Calculated properties

With SG4, we obtain for In4Sr4AsP3 (space group Pm, no. 6) a DOS near EF (about ±0.4 eV) of 0.223 states/eV per atom.